formula	space group	case	lab value	theory	result
GST	R-3m, no. 166	-	Ge2Sb2Te5 (phase not stated): density 6.15 g/cm³ (approximate)	vdW-DF3-opt2	density ρ 6.18 g cm⁻³; energy above the convex hull of competing phases 28 meV per atom; Fermi-level density of states 0.07 per eV per atom
Co3CuSb12	R-3	-	-	r²SCAN	density ρ 7.37 g cm⁻³; energy above the convex hull of competing phases 45 meV per atom; cohesive energy per atom 3.08 eV per atom; Fermi-level density of states 0.28 per eV per atom
Rh2GeS5	P-1	-	-	r2SCAN+rVV10	density ρ 4.92 g cm⁻³; energy above the convex hull of competing phases 31 meV per atom; cohesive energy per atom 4.41 eV per atom
MgAlGeN3	Cc	-	-	r²SCAN	density ρ 4.07 g cm⁻³; energy above the convex hull of competing phases 3 meV per atom; cohesive energy per atom 4.95 eV per atom
As1 Mg3 P2 Y1	P63/mmc, no. 194	-	-	r2SCAN+rVV10	density ρ 3.01 g cm⁻³; energy above the convex hull of competing phases 234 meV per atom; cohesive energy per atom 3.72 eV per atom
C1 Nb8	C2/m, no. 12	ISPIN = 1	-	r²SCAN	density ρ 8.34 g cm⁻³; cohesive energy per atom 6.73 eV per atom; Fermi-level density of states 1.06 per eV per atom
Bi2 Ca1 S6 Zr1	P21/m, no. 11	-	-	r²SCAN	density ρ 5.38 g cm⁻³; energy above the convex hull of competing phases 90 meV per atom; cohesive energy per atom 4.16 eV per atom
As5 La3 Mo1	P63/m, no. 176	-	-	r²SCAN	density ρ 6.96 g cm⁻³; energy above the convex hull of competing phases 97 meV per atom; cohesive energy per atom 4.75 eV per atom; Fermi-level density of states 0.57 per eV per atom
B1 C1 N1	Cm, no. 8	-	B1 C1 N1 (hexagonal): density 2.237 g/cm³ (powder, X-ray density, sample 2 of 3, X-ray diffraction)	r2SCAN+rVV10	density ρ 2.33 g cm⁻³; cohesive energy per atom 7.16 eV per atom
Hf3 N5 Sc1	P-1, no. 2	-	-	r2SCAN+rVV10	density ρ 9.46 g cm⁻³; energy above the convex hull of competing phases 12 meV per atom; cohesive energy per atom 7.37 eV per atom
Ca1 Mo1	Cmcm, no. 63	-	-	r²SCAN	density ρ 3.88 g cm⁻³; energy above the convex hull of competing phases 68 meV per atom; cohesive energy per atom 3.79 eV per atom; Fermi-level density of states 0.59 per eV per atom
Cu3AsS4	I-42m	-	density 4.38 g/cm³ (luzonite)	r²SCAN	density ρ 4.51 g cm⁻³; energy above the convex hull of competing phases 22 meV per atom; cohesive energy per atom 3.57 eV per atom
Co6Ni4Pd3Cu11	I4/mmm	-	-	r²SCAN	density ρ 9.61 g cm⁻³; energy above the convex hull of competing phases 29 meV per atom; cohesive energy per atom 4.29 eV per atom; Fermi-level density of states 0.50 per eV per atom
CuGaP	Pmm2	-	-	r2SCAN+rVV10	density ρ 5.34 g cm⁻³; energy above the convex hull of competing phases 28 meV per atom; cohesive energy per atom 3.89 eV per atom; Fermi-level density of states 0.12 per eV per atom
copper metasilicate	P-62m, no. 189	-	-	r2SCAN+U+rVV10	density ρ 3.65 g cm⁻³; energy above the convex hull of competing phases 65 meV per atom
Ba2 Hf1 N5 Re1	P21/c, no. 14	-	-	r²SCAN	density ρ 7.51 g cm⁻³; energy above the convex hull of competing phases 51 meV per atom; cohesive energy per atom 5.72 eV per atom
Ge2 Mn2 Nb1 Ti1	P-62m, no. 189	-	-	r²SCAN	density ρ 7.14 g cm⁻³; energy above the convex hull of competing phases -1 meV per atom; cohesive energy per atom 4.73 eV per atom; Fermi-level density of states 0.45 per eV per atom
BiScTe3	P63mc	-	-	r2SCAN+rVV10	density ρ 6.49 g cm⁻³; energy above the convex hull of competing phases 28 meV per atom; cohesive energy per atom 3.68 eV per atom
GeV2S5	P-4m2	-	-	r2SCAN+rVV10	density ρ 3.70 g cm⁻³; energy above the convex hull of competing phases 25 meV per atom
BiIn3Te6	R-3m	-	-	r2SCAN+rVV10	density ρ 6.33 g cm⁻³; energy above the convex hull of competing phases 101 meV per atom; cohesive energy per atom 2.83 eV per atom; Fermi-level density of states 0.38 per eV per atom
Al3 Sr1	Cmcm, no. 63	-	-	r²SCAN	density ρ 2.91 g cm⁻³; cohesive energy per atom 3.41 eV per atom; Fermi-level density of states 0.364 per eV per atom
Si1 V4	I4/m, no. 87	-	-	r²SCAN	density ρ 5.90 g cm⁻³; energy above the convex hull of competing phases 134 meV per atom; cohesive energy per atom 4.95 eV per atom; Fermi-level density of states 1.21 per eV per atom
MgSc2ZrO6	Ibca	-	-	r²SCAN	density ρ 4.21 g cm⁻³; energy above the convex hull of competing phases 34 meV per atom; cohesive energy per atom 6.86 eV per atom
C9 Mo6 Re2 W1	P-62m, no. 189	-	-	r²SCAN	density ρ 11.17 g cm⁻³; energy above the convex hull of competing phases 3 meV per atom; cohesive energy per atom 7.10 eV per atom; Fermi-level density of states 0.15 per eV per atom
Cr1 O7 V2	I-4m2, no. 119	-	-	r²SCAN	density ρ 3.99 g cm⁻³; energy above the convex hull of competing phases 153 meV per atom; cohesive energy per atom 5.51 eV per atom; Fermi-level density of states 0.10 per eV per atom
Bi4 Te5	P4/mmm, no. 123	-	-	r2SCAN+rVV10	density ρ 7.72 g cm⁻³; energy above the convex hull of competing phases 252 meV per atom; cohesive energy per atom 2.52 eV per atom; Fermi-level density of states 0.51 per eV per atom
ZnBe3Mo4N8	R3m	-	-	r²SCAN	density ρ 6.62 g cm⁻³; cohesive energy per atom 5.36 eV per atom
Cu1 O6 Sc3	C2/m, no. 12	-	-	r²SCAN	density ρ 4.29 g cm⁻³; energy above the convex hull of competing phases 45 meV per atom; cohesive energy per atom 6.31 eV per atom
O10 Y6	P-3m1, no. 164	-	-	r²SCAN	density ρ 5.31 g cm⁻³; energy above the convex hull of competing phases 83 meV per atom; cohesive energy per atom 6.87 eV per atom
Bi2CdSe4	R-3m	-	-	r2SCAN+rVV10	density ρ 7.38 g cm⁻³; cohesive energy per atom 2.98 eV per atom
Al6O8(O2)	C2/m	-	-	r2SCAN+rVV10	density ρ 3.61 g cm⁻³; energy above the convex hull of competing phases 75 meV per atom; cohesive energy per atom 6.27 eV per atom
Co1 Li5 O4	Aea2, no. 41	-	-	r2SCAN+U	density ρ 2.77 g cm⁻³; energy above the convex hull of competing phases 43 meV per atom